Calculated properties

dissociation of adsorbed cyclo[CCCH2CHCHCCH2CH] into cyclo[CCCH2CHCHCCHCH]* and H* on Rh(111) by optB88-vdW//rev-vdW-DF2 (remark: the same calculation in rev-vdW-DF2 missed its lab check) -> activation energy from the adsorbed reactant 0.66 eV
elementary step CH2CHC* → CHCHC* + H* on the Si-terminated (011) surface of IrSi (axes b < a < c) by r2SCAN+rVV10//rev-vdW-DF2 (remark: the same calculation in rev-vdW-DF2 missed its lab check) -> activation energy from the adsorbed reactant 0.78 eV
NHNH(ads) → NHN(ads) + H(ads) on the Pt(111) surface by harmonic transition-state theory on rev-vdW-DF2 (remark: this method missed its lab check on barriers) -> log10 k_fwd (s⁻¹) at 200 °C 7.1, log10 k_fwd (s⁻¹) at 300 °C 8.2, log10 k_fwd (s⁻¹) at 400 °C 9.0, log10 of the reverse rate coefficient in s⁻¹ per surface site at 300 °C, for unit coverages of the reacting species 4.6, base-10 logarithm of the reactive sticking coefficient at 300 °C 0.0
gaseous RhBr4, name: rhodium tetrabromide by ωB97M-V without VV10//ωB97X-D3(BJ) -> magnitude of the dipole moment 0.01 D
the gas-phase dissociative ionization e⁻ + YFCl2 → YCl2 + F⁺ + 2 e⁻ by CCSD(T)//ωB97X-D3(BJ) (remark: not checked against measurements) -> thermochemical threshold at 0 K 24.16 eV
a-InGaZnO4 cooled at a rate of 3 × 10¹² K/s, O atom (bonded to 2 In and 1 Zn; 2.00 Å from the defect) at interstitial H (charge -1; as a hydroxyl; nearest metals Ga at 2.4 Å, In at 2.4 Å, Zn at 2.4 Å, In at 2.7 Å and Ga at 3.4 Å) by r2SCAN meta-GGA (remark: not checked against measurements; a learned potential made the glass; metals trap two of the electrons, and in HSE06 such forms are almost never as stable as charge +1; includes a lasting rearrangement of the glass; without the cell's charged background, about 0.2 eV higher per unit of positive charge; with the core hole its sign may differ) -> O 1s BE shift (initial state only) vs. mean O BE of the defect-free film -0.30 eV, initial-state O 1s core-level binding energy shift relative to the same atom in the defect-free structure -0.43 eV
a (100) superlattice of anatase TiO2 and SnO2, 1 and 1 cation planes in turn, stress-free, space group Pmma, the ideal anatase cell's axes, single domain at 0 K and fixed strain by DFT-LDA (remark: the same calculation in r2SCAN+rVV10 missed its lab check) -> orientationally averaged static dielectric constant 40.6, out-of-plane εs 50.3, static dielectric tensor component εaa 50.3, static dielectric constant along b 58.0, static permittivity parallel to the c axis 13.5
perovskite GdScO3, (001) film at -2% biaxial strain, space group P21/m by r2SCAN+rVV10 (remark: not checked against measurements) -> strain energy relative to the unstrained cell 50.5 meV per formula unit, ⟨σ∥⟩ (tension positive) -6.5 GPa